- ordered In0.5Al0.5P0.5Sb0.5 (P2_1/m): hybrid DFT (HSE06) lowest Γ-point phonon frequency excluding acoustic modes (imaginary reported as negative) 26.47 cm-1
- Ir3Au (R-3m): DFT (r2SCAN) lowest Γ-point phonon frequency excluding acoustic modes (imaginary reported as negative) 58.25 cm-1
- Sn3HfO8 (P-4m2), at a pressure of 2.5 GPa: HSE12s lowest Γ-point phonon frequency excluding acoustic modes (imaginary reported as negative) 47.54 cm-1
- Sc3GaN4 (Cmmm), -1.5% biaxial strain in the (010) plane: PET-OMAD-S (machine-learned potential) lowest Γ-point phonon frequency excluding acoustic modes (imaginary reported as negative) 68.72 cm-1